r²SCAN predicts that interstitial Ni in MoP [P-6m2] (remark: not checked against measurements) has a solution energy of Ni relative to bulk Ni of 2.10 eV.

PBEsol on rescaled r2SCAN geometries predicts that I trapped at a vacancy of Al in ruthenium monoaluminide [Pm$\bar{3}$m, #221] (I adjacent to 8 Ru and 6 Al, including the cost of creating the Al vacancy, relative to gas-phase I2 and pure aluminum) (remark: not checked against measurements) has an E$_{sol}$ (no ZPE) of 2.75 eV and a heat of solution with the ZPE correction calculated in r2SCAN of 2.78 eV.

RPBE on rescaled r2SCAN geometries gives S trapped at a vacancy in elemental tantalum [P4$_{2}$/mnm, #136] (most stable inequivalent Ta site, S coordinated by 8 Ta, vacancy formation included, S from H$_{2}$S releasing H$_{2}$) (remark: not checked against measurements) an E$_{sol}$ (no ZPE) of 0.01 eV and a heat of solution with the ZPE correction calculated in r2SCAN of -0.08 eV.

PBEsol on r2SCAN geometries predicts that an excess In atom in non-crystalline Mo$_{2}$C (largest interstitial voids as initial sites, relaxed, arithmetic mean over sites) (remark: not checked against measurements; a learned potential made the glass) has a solution energy referenced to bulk In of 2.02 eV.

RPBE on r2SCAN geometries predicts that the point defect $\mathrm{Hf_{Si}}$ in tungsten silicide [I4/mmm, #139] (remark: not checked against measurements; may not be converged with the cell's size) has a defect formation energy of dissolved Hf, chemical potentials fixed by bulk Hf and bulk Si of 1.93 eV.

PBEsol on r2SCAN geometries predicts that an extra Rb atom in porous organosilicate dielectric (SiCOH) with 2 CH3 : 3 Si (charge state +1, E$_{F}$ at midgap, averaged over the lowest-energy site of each cell) (remark: not checked against measurements; the glass is a bond-switching model) has a solution energy referenced to bulk Rb of -1.63 eV and an incorporation energy relative to an isolated Rb atom of -2.47 eV.

r2SCAN+rVV10 on rescaled r2SCAN geometries gives P trapped at a vacancy of Mo in moly disilicide [I4/mmm, #139] (P coordination: 7 Si + 1 Mo, vacancy E$_{f}$ included, P ref.: PH$_{3}$ with H$_{2}$ evolved, Mo ref.: pure element) (remark: not checked against measurements; vacancy energies converge slowly with the cell's size in this crystal) an E$_{sol}$ (no ZPE) of 5.75 eV and a heat of solution with the ZPE correction calculated in r2SCAN of 5.57 eV.

PBEsol on r2SCAN geometries predicts that the point defect $\mathrm{Cd_{C}}$ in molybdenum hemicarbide [Pbcn, #60] (remark: not checked against measurements) has a solution energy of Cd relative to bulk Cd and diamond of 7.98 eV.

optB86b-vdW on r2SCAN geometries predicts that the point defect $\mathrm{Pd_{Co}}$ in cobalt disilicide [Fm$\bar{3}$m, #225] (chemical-potential range limited by precipitation of the pure elements or by vacancies forming spontaneously, without other compounds as competing phases) (remark: not checked against measurements) has a dissolution energy of Pd from bulk Pd (Co-rich) of 0.72 eV and a dissolution energy of Pd from bulk Pd (Si-rich) of -0.62 eV.

optB86b-vdW on r2SCAN geometries gives Ga on C's site in Ti2AlC [P63/mmc] (remark: not checked against measurements) a solution energy of Ga relative to bulk Ga and diamond of 4.80 eV.

PBEsol on r2SCAN geometries predicts that vanadium replacing Si in rhodium monosilicide [Pnma, #62] (chemical-potential range limited by precipitation of the pure elements or by vacancies forming spontaneously, without other compounds as competing phases) (remark: not checked against measurements) has a dissolution energy of V from bulk V (Rh-rich) of 0.66 eV and a dissolution energy of V from bulk V (Si-rich) of 2.43 eV.

PBEsol on rescaled r2SCAN geometries predicts that B trapped at a vacancy of Ti in Ti2AlN [P63/mmc] (B next to 4 Al and 5 Ti, one Al atom moved from its own site to a site of Ti, including the vacancy's formation, B taken from α-rhombohedral B, removed Ti referred to the pure element) (remark: not checked against measurements) has an E$_{sol}$ (no ZPE) of 4.17 eV.

optB86b-vdW on r2SCAN geometries gives the point defect $\mathrm{Ta_{Mo}}$ in molybdenum mononitride [Pnma, #62] (remark: not checked against measurements; the perfect host can distort, which makes this less sure) a defect formation energy of dissolved Ta, chemical potentials fixed by bulk Ta and bulk Mo of -1.09 eV.

PBEsol on rescaled r2SCAN geometries predicts that interstitial F in NbN [P-6m2] (most stable site, F next to 3 Nb and 6 N, F taken from F2 gas) (remark: not checked against measurements) has an E$_{sol}$ (no ZPE) of 0.94 eV and a heat of solution with the ZPE correction calculated in r2SCAN of 1.02 eV.

optB86b-vdW on r2SCAN geometries gives the point defect $\mathrm{Bi_{Si}}$ in dinickel silicide [Pnma, #62] (remark: not checked against measurements) a defect formation energy of dissolved Bi, chemical potentials fixed by bulk Bi and bulk Si of 3.53 eV.

optB86b-vdW on r2SCAN geometries predicts that the point defect $\mathrm{Fe_{Mo}}$ in molybdenum monocarbide [P$\bar{6}$m2, #187] (remark: not checked against measurements) has a defect formation energy of dissolved Fe, chemical potentials fixed by bulk Fe and bulk Mo of 1.66 eV.

PBEsol on r2SCAN geometries gives an extra Ir atom in amorphous ZrO2 (charge -1, Fermi level at mid-gap, mean over cells' lowest sites) (remark: not checked against measurements; a learned potential made the glass) a solution energy referenced to bulk Ir of 3.72 eV and an incorporation energy relative to an isolated Ir atom of -4.66 eV.

optB86b-vdW on r2SCAN geometries predicts that the point defect $\mathrm{Sn_{W}}$ in tungsten mononitride [Pm$\bar{3}$m, #221] (remark: not checked against measurements) has a defect formation energy of dissolved Sn, chemical potentials fixed by bulk Sn and bulk W of 4.18 eV.

r²SCAN predicts that Ni on Zr's site in ZrC [Fm-3m] (remark: not checked against measurements) has a defect formation energy of dissolved Ni, chemical potentials fixed by bulk Ni and bulk Zr of 6.21 eV.

optB86b-vdW on r2SCAN geometries predicts that vanadium replacing Al in Ni$_{2}$Al$_{3}$ [P$\bar{3}$m1, #164] (energetically preferred site among the inequivalent ones) (remark: not checked against measurements) has a defect formation energy of dissolved V, chemical potentials fixed by bulk V and bulk Al of 1.69 eV.

RPBE on r2SCAN geometries predicts that interstitial Al in TiSi2 [Cmcm] (remark: not checked against measurements; it pushes an atom of Si off its site) has a solution energy of Al relative to bulk Al of 4.01 eV.

DD-PBE0 on r2SCAN geometries predicts that an excess Ir atom in non-crystalline CaMgSi$_{2}$O$_{6}$ (charge state +2, E$_{F}$ at midgap, averaged over the lowest-energy site of each cell) (remark: not checked against measurements; a learned potential made the glass) has an incorporation energy relative to an isolated Ir atom of -3.21 eV.

RPBE on r2SCAN geometries predicts that the point defect $\mathrm{Zr_{Re}}$ in rhenium [P6$_{3}$/mmc, #194] (remark: not checked against measurements) has a solution energy of Zr relative to bulk Zr of 1.08 eV.

PBEsol on r2SCAN geometries gives an extra Ir atom in amorphous La2O3 (charge +2, Fermi level at mid-gap, mean over cells' lowest sites) (remark: not checked against measurements; a learned potential made the glass; the glass settled further in some cells) a solution energy referenced to bulk Ir of 1.72 eV and an incorporation energy relative to an isolated Ir atom of -6.65 eV.